Simulation summary

| Compound | Symmetry | Functional | Remark | Result |
|---|---|---|---|---|
| Fe2ReAl | P4/mmm | r2SCAN | - | maximum on-site magnetic moment 2.47 μ_B; magnetic polarization J 0.00 T; absolute spin polarisation at the Fermi level 0.00 %; lowest energy among non-FM spin configurations, referenced to FM -330 meV per magnetic atom |
| intermetallic Fe3Ni5 | #139 | r2SCAN | - | maximum on-site magnetic moment 3.14 μ_B; magnetic polarization J 1.64 T; absolute spin polarisation at the Fermi level 50 %; lowest energy among non-FM spin configurations, referenced to FM 57 meV per magnetic atom |
| barium calcium manganese oxide (Ba9Ca17MnO27) | #156 | r2SCAN0 | the magnetic order is undecided | maximum on-site magnetic moment 4.42 μ_B; magnetic polarization J 0.07 T |
| chromium tin molybdenum fluoride (Cr8SnMo7F48) | #148 | r2SCAN+U | the magnetic order is undecided | maximum on-site magnetic moment 2.42 μ_B; magnetic polarization J 0.06 T; lowest energy among non-FM spin configurations, referenced to FM -8 meV per magnetic atom |
| F48RhSb7Te16 | #1 | r2SCAN+rVV10 | - | maximum on-site magnetic moment 0.48 μ_B; magnetic polarization J 0.00 T; lowest energy among non-FM spin configurations, referenced to FM -15 meV per magnetic atom |
| intermetallic Fe3Pt4Ga | #123 | r2SCAN | - | maximum on-site magnetic moment 3.32 μ_B; magnetic polarization J 1.12 T; absolute spin polarisation at the Fermi level 57 %; lowest energy among non-FM spin configurations, referenced to FM 22 meV per magnetic atom |
| aluminum molybdenum oxide (AlMoO3) | #11 | r2SCAN+U+rVV10 | - | maximum on-site magnetic moment 1.70 μ_B; magnetic polarization J 0.00 T; lowest energy among non-FM spin configurations, referenced to FM -92 meV per magnetic atom |
| intermetallic Ti6Fe7Al17 | #225 | r2SCAN | - | maximum on-site magnetic moment 2.19 μ_B; magnetic polarization J 0.05 T; absolute spin polarisation at the Fermi level 24 %; lowest energy among non-FM spin configurations, referenced to FM -110.1 meV per magnetic atom |
| intermetallic Co11RhGa24 | #139 | r2SCAN | the magnetic order is undecided | maximum on-site magnetic moment 0.31 μ_B; magnetic polarization J 0.04 T; absolute spin polarisation at the Fermi level 5 %; lowest energy among non-FM spin configurations, referenced to FM 2 meV per magnetic atom |
| Mn3Pt7 | C2/m | r2SCAN | - | maximum on-site magnetic moment 4.11 μ_B; magnetic polarization J 0.00 T; absolute spin polarisation at the Fermi level 0.00 %; lowest energy among non-FM spin configurations, referenced to FM -68 meV per magnetic atom |
| Be15RuO16 | Cm | r2SCAN | - | maximum on-site magnetic moment 1.14 μ_B; magnetic polarization J 0.00 T; lowest energy among non-FM spin configurations, referenced to FM -2 meV per magnetic atom |
| TaMoO4 | Cmmm | r2SCAN+U | - | maximum on-site magnetic moment 1.72 μ_B; magnetic polarization J 0.00 T; lowest energy among non-FM spin configurations, referenced to FM -72 meV per magnetic atom |